compound  symmetry  system  method  remark  result
tetragonal Ti₄TaN₄  I4/m, No. 87  -  MACE-MPA-0 (machine-learned potential)  without LO-TO splitting  top zone-centre optical mode 539 cm⁻¹
cubic Ca₃GaN  Pm3̄m, No. 221  V_Ga[0], 35-atom cell  DFT-r2SCAN  -  average displacement of first-nearest-neighbor atoms away from the defect site 0.073 Å; maximum change in position of a host atom 0.079 Å
(101̄0)-oriented hexagonal Ti₆PtGe₂ surface  P6̄2m, No. 189  6.2 Å film  DFT-PBEsol  -  surface energy σ 2.30 J/m^2
(100)-oriented tetragonal Ga₄NPAs₂ surface  I4̄2m, No. 121  10.6 Å film  AM05  -  electron affinity 4.22 eV
tetragonal Ta₃Cr  P4/mmm, No. 123  -  DFT-r2SCAN  -  V/N 16.4 Å3/atom
(010)-oriented orthorhombic CsBeBr₃ surface  Cmc2₁, No. 36  14.2 Å film  N12-SX  doubtful: the cells may differ in a second way, such as a distortion that only some of them made, so their differences needn't come from the stated change  IP 7.04 eV
monoclinic HfZrSeTe₃  Cm, No. 8  sheet, 1 layer  DFT (LDA)  -  near-Fermi-level density of states (DOS, window half-width ≈ 0.2 eV) 0.228 states/eV per atom
(101)-oriented tetragonal Ba₃In₂O₄S₂ surface  I4/mmm, No. 139  12.7 Å film  DFT-HSE06  -  computed energy band gap 1.45 eV
(112̄0)-oriented rhombohedral SnZrBr₆ surface  R3̄, No. 148  10.2 Å film  DFT-PBEsol  -  IP 6.54 eV
(101̄0)-oriented trigonal CoNi₂Ga₆ surface  P3̄m1, No. 164  6.9 Å film  DFT-PBEsol  -  surface energy σ 1.53 J/m^2
(112̄0)-oriented hexagonal Zr₄AuGaN₂ surface  P6̄m2, No. 187  4.9 Å film  DFT-PBEsol  -  surface energy σ 1.87 J/m^2
cubic AuCr₄GaS₈  F4̄3m, No. 216  V_S[0] (next to 1 Au and 3 Cr), 28-atom cell  DFT-HSE06  not the ground state; doubtful: the moment doesn't fit the electron count, so bands are partly filled on this k-mesh  computed maximum bandgap in the neighbourhood of the Fermi energy 0.702 eV; computed electronic gap between occupied and empty levels 0.000 eV; total magnetic moment per cell 25.5 μB; largest atomic spin magnetic moment 3.457 μB
trigonal Ba₃MnSb₂O₉  P3̄m1, No. 164  Mo_Sb, 1 in 4  HSEsol  doubtful  largest atomic spin magnetic moment 4.528 μB
trigonal Rb₂LiAlH₆  P3̄m1, No. 164  Fᵢ[0], 60-atom cell  DFT (LDA)  doubtful: the moment doesn't fit the electron count, so bands are partly filled on this k-mesh  computed maximum bandgap in the neighbourhood of the Fermi energy 1.789 eV; computed electronic gap between occupied and empty levels 0.000 eV
(001)-oriented orthorhombic LiLaGe₂ surface  Pnma, No. 62  10.8 Å film  DFT-PBEsol  -  near-Fermi-level density of states (DOS, window half-width ≈ 0.2 eV) 0.276 states/eV per atom
hexagonal Rh₂Al₅  P6₃/mmc, No. 194  Mg_Rh (12-fold site), 1 in 8  PET-OMat-S (machine-learned potential)  -  substitution energy 3.38 eV